| Crystal | Case | Method | Remark | Result |
|---|---|---|---|---|
| S in place of one Mo atom 0.6 Å below the Si-terminated Mo3Si(110) surface | S relaxes off the site | r2SCAN+rVV10 on rescaled rev-vdW-DF2 geometries | the same calculation in rev-vdW-DF2 missed its lab check on pure metals; metastable, as the impurity lies lower away from the site | substitution energy (S taken from gaseous H2S minus H2, Mo returned to solid Mo) 1.15 eV; segregation energy (from the like site 4.1 Å deep, negative if this site is favored) -0.80 eV |
| C_Co defect 0.9 Å beneath the Co/Si-terminated (100) surface of CoSi | optimized geometry has C off its nominal site | rev-vdW-DF2 | this method missed its lab check on pure metals; the clean slab may be magnetic | substitution energy (C taken from gaseous CH4 minus 2 H2, Co returned to ferromagnetic solid Co) 3.94 eV |
| single silicon atom substituted into the titanium lattice 2.2 Å beneath the (0001) face | - | RPBE on rescaled rev-vdW-DF2 geometries | the same calculation in rev-vdW-DF2 missed its lab check on pure metals; magnetic, but relaxed without spin | substitution energy (Si taken from solid Si, Ti returned to solid Ti) -1.40 eV; segregation energy (from the like site 4.5 Å deep, negative if this site is favored) 0.14 eV |
| Ru_Ni defect 0.5 Å beneath the Ni/Si-terminated (111) surface of NiSi | unit cell with b < a < c | rev-vdW-DF2 | this method missed its lab check on pure metals | substitution energy (Ru taken from solid Ru, Ni returned to ferromagnetic solid Ni) 0.40 eV; segregation energy (from the like site 4.0 Å deep, negative if this site is favored) 0.28 eV |
| Mo in place of one Co atom 4.0 Å below the ferromagnetic Co(0001) surface | - | rev-vdW-DF2 | this method missed its lab check on pure metals | substitution energy (Mo taken from solid Mo, Co returned to ferromagnetic solid Co) 0.60 eV |
| one Zn-for-Si substitution 4.2 Å deep in TaSi₂(101̄2) with Si termination | - | r2SCAN+rVV10 on rescaled rev-vdW-DF2 geometries | the same calculation in rev-vdW-DF2 missed its lab check on pure metals | substitution energy (Zn taken from solid Zn, Si returned to solid Si) 1.03 eV |
| single bromine atom substituted into the ruthenium lattice 4.6 Å beneath the (101̄0) face | - | RPBE on rescaled rev-vdW-DF2 geometries | the same calculation in rev-vdW-DF2 missed its lab check on pure metals | substitution energy (Br taken from gaseous HBr minus ½ H2, Ru returned to solid Ru) 4.84 eV |
| Ti_Al defect 2.1 Å beneath the Al/Ni-terminated (110) surface of NiAl | - | RPBE on rescaled rev-vdW-DF2 geometries | the same calculation in rev-vdW-DF2 missed its lab check on pure metals | substitution energy (Ti taken from solid Ti, Al returned to solid Al) 0.21 eV; segregation energy (from the like site 4.2 Å deep, negative if this site is favored) -0.21 eV |
| δ-Ni₂Si(100) slab in which one Ni atom 0.7 Å below the Ni-terminated surface is replaced by Si | unit cell with b < a < c | BEEF-vdW on rescaled rev-vdW-DF2 geometries | the same calculation in rev-vdW-DF2 missed its lab check on pure metals; the clean slab may be magnetic | substitution energy (Si taken from solid Si, Ni returned to ferromagnetic solid Ni) 0.33 eV |
| single Mg_Si defect 2.5 Å beneath the Si-terminated t-WSi₂(112) surface | - | BEEF-vdW on rescaled rev-vdW-DF2 geometries | the same calculation in rev-vdW-DF2 missed its lab check on pure metals | substitution energy (Mg taken from solid Mg, Si returned to solid Si) 1.49 eV; segregation energy (from the like site 4.4 Å deep, negative if this site is favored) -0.03 eV |
| single W-for-Ni substitution 3.8 Å under the terminating Si plane of NiSi₂(111) | - | RPBE on rescaled rev-vdW-DF2 geometries | the same calculation in rev-vdW-DF2 missed its lab check on pure metals | substitution energy (W taken from solid W, Ni returned to ferromagnetic solid Ni) 2.25 eV |
| ferromagnetic Ni(111) slab with one N-for-Ni substitution 4.0 Å below the surface | optimized geometry has N off its nominal site | rev-vdW-DF2 | this method missed its lab check on pure metals | substitution energy (N taken from gaseous NH3 minus 3/2 H2, Ni returned to ferromagnetic solid Ni) 2.61 eV |
| (110) face of molybdenum with one chlorine atom incorporated substitutionally in its first atomic layer | optimized geometry has Cl off its nominal site | r2SCAN+rVV10 on rescaled rev-vdW-DF2 geometries | the same calculation in rev-vdW-DF2 missed its lab check on pure metals | substitution energy (Cl taken from gaseous HCl minus ½ H2, Mo returned to solid Mo) -1.07 eV; segregation energy (from the like site 4.4 Å deep, negative if this site is favored) -5.06 eV |
| Mo in place of one Al atom 4.0 Å below the Al-terminated Al3Ta(110) surface | - | RPBE on rescaled rev-vdW-DF2 geometries | the same calculation in rev-vdW-DF2 missed its lab check on pure metals | substitution energy (Mo taken from solid Mo, Al returned to solid Al) 1.31 eV |
| iridium in place of an tungsten atom in amorphous W₂C | avg. over sites | PBEsol on r2SCAN geometries | not checked against measurements; a learned potential made the glass | substitution energy (against bulk Ir and bulk W) 0.37 eV |
| single zinc atom substituted into the copper lattice 2.5 Å beneath the (110) face | - | r2SCAN+rVV10 on rescaled rev-vdW-DF2 geometries | the same calculation in rev-vdW-DF2 missed its lab check on pure metals | substitution energy (Zn taken from solid Zn, Cu returned to solid Cu) -0.28 eV; segregation energy (from the like site 3.7 Å deep, negative if this site is favored) -0.03 eV |
| Zn in place of one Ir atom 2.2 Å below the Ir(111) surface | - | RPBE on rescaled rev-vdW-DF2 geometries | the same calculation in rev-vdW-DF2 missed its lab check on pure metals | substitution energy (Zn taken from solid Zn, Ir returned to solid Ir) -0.24 eV; segregation energy (from the like site 4.4 Å deep, negative if this site is favored) -0.39 eV |
| Si-terminated tetragonal MoSi₂(112) with one Mo atom 3.1 Å below the surface replaced by Ti | - | BEEF-vdW on rescaled rev-vdW-DF2 geometries | the same calculation in rev-vdW-DF2 missed its lab check on pure metals | substitution energy (Ti taken from solid Ti, Mo returned to solid Mo) 0.38 eV; segregation energy (from the like site 5.0 Å deep, negative if this site is favored) -0.08 eV |
| single I-for-Si substitution 1.9 Å under the mixed Co–Si termination of CoSi₂(110) | - | RPBE on rescaled rev-vdW-DF2 geometries | the same calculation in rev-vdW-DF2 missed its lab check on pure metals | substitution energy (I taken from gaseous HI minus ½ H2, Si returned to solid Si) 3.81 eV; segregation energy (from the like site 3.8 Å deep, negative if this site is favored) -0.21 eV |
| Al_Si defect 2.6 Å beneath the Si/Ti-terminated (0001) surface of Ti₅Si₃ | - | rev-vdW-DF2 | this method missed its lab check on pure metals | substitution energy (Al taken from solid Al, Si returned to solid Si) 1.29 eV; segregation energy (from the like site 5.1 Å deep, negative if this site is favored) -0.07 eV |
| Cl substituting for one Al atom at a depth of 4.7 Å in Al-terminated θ-CuAl₂(001) | - | r2SCAN+rVV10 on rescaled rev-vdW-DF2 geometries | the same calculation in rev-vdW-DF2 missed its lab check on pure metals | substitution energy (Cl taken from gaseous HCl minus ½ H2, Al returned to solid Al) 2.06 eV |
| one Ga-for-Si substitution 2.7 Å deep in IrSi(011) with Si termination | unit cell with b < a < c | BEEF-vdW on rescaled rev-vdW-DF2 geometries | the same calculation in rev-vdW-DF2 missed its lab check on pure metals | substitution energy (Ga taken from gaseous GaH3 minus 3/2 H2, Si returned to solid Si) -0.55 eV; segregation energy (from the like site 4.5 Å deep, negative if this site is favored) -0.16 eV |
| single nitrogen atom substituted into the tungsten lattice 1.5 Å beneath the (100) face | optimized geometry has N off its nominal site | RPBE on rescaled rev-vdW-DF2 geometries | the same calculation in rev-vdW-DF2 missed its lab check on pure metals; metastable, as a structure with a displaced host atom lies over 1 eV lower | substitution energy (N taken from gaseous NH3 minus 3/2 H2, W returned to solid W) 0.65 eV; segregation energy (from the like site 4.6 Å deep, negative if this site is favored) -2.64 eV |
| single sulfur atom substituted into the rhodium lattice 4.0 Å beneath the (110) face | - | r2SCAN+rVV10 on rescaled rev-vdW-DF2 geometries | the same calculation in rev-vdW-DF2 missed its lab check on pure metals | substitution energy (S taken from gaseous H2S minus H2, Rh returned to solid Rh) 0.90 eV; segregation energy (from the like site 5.2 Å deep, negative if this site is favored) -0.03 eV |
| γ-TiAl(110) slab with one Ru-for-Al substitution 2.7 Å from its Al-terminated surface | orientation given in four-atom-cell notation | RPBE on rescaled rev-vdW-DF2 geometries | the same calculation in rev-vdW-DF2 missed its lab check on pure metals | substitution energy (Ru taken from solid Ru, Al returned to solid Al) -0.19 eV; segregation energy (from the like site 5.5 Å deep, negative if this site is favored) 0.00 eV |
| I in place of one N atom 4.3 Å below the TiN(100) surface | - | RPBE on rescaled rev-vdW-DF2 geometries | the same calculation in rev-vdW-DF2 missed its lab check on pure metals; run without spin, though it may be magnetic | substitution energy (I taken from gaseous HI minus ½ H2, N returned to gaseous NH3 minus 3/2 H2) 10.12 eV |
| TiSi₂(111) (Strukturbericht C54, Si termination) with Ag on one top-plane Si site | c > b > a cell setting, Ag does not stay on the site when relaxed | rev-vdW-DF2 | this method missed its lab check on pure metals; the clean surface is partly reconstructed | substitution energy (Ag taken from solid Ag, Si returned to solid Si) 0.73 eV; segregation energy (from the like site 4.4 Å deep, negative if this site is favored) -1.19 eV |
| tungsten replacing one aluminum atom in the outermost layer of the (110) surface of RuAl terminated by aluminum and ruthenium | - | rev-vdW-DF2 | this method missed its lab check on pure metals | substitution energy (W taken from solid W, Al returned to solid Al) 1.00 eV; segregation energy (from the like site 4.2 Å deep, negative if this site is favored) 0.69 eV |
| one Cl atom filling a single Al vacancy 2.1 Å beneath the Al/Co-terminated (110) facet of CoAl | - | RPBE on rescaled rev-vdW-DF2 geometries | the same calculation in rev-vdW-DF2 missed its lab check on pure metals | substitution energy (Cl taken from gaseous HCl minus ½ H2, Al returned to solid Al) 5.12 eV; segregation energy (from the like site 4.1 Å deep, negative if this site is favored) -0.78 eV |
| single B-for-Ti substitution 4.0 Å under the terminating Al plane of Al₃Ti(110) | optimized geometry has B off its nominal site | rev-vdW-DF2 | this method missed its lab check on pure metals | substitution energy (B taken from gaseous BH3 minus 3/2 H2, Ti returned to solid Ti) 2.04 eV |
| (111) face of palladium with one platinum atom incorporated substitutionally in its first atomic layer | - | RPBE on rescaled rev-vdW-DF2 geometries | the same calculation in rev-vdW-DF2 missed its lab check on pure metals | substitution energy (Pt taken from solid Pt, Pd returned to solid Pd) 0.00 eV; segregation energy (from the like site 4.5 Å deep, negative if this site is favored) 0.09 eV |
| single Pt-for-Nb substitution 4.1 Å under the terminating Si plane of NbSi₂(101̄2) | - | BEEF-vdW on rescaled rev-vdW-DF2 geometries | the same calculation in rev-vdW-DF2 missed its lab check on pure metals | substitution energy (Pt taken from solid Pt, Nb returned to solid Nb) 1.55 eV |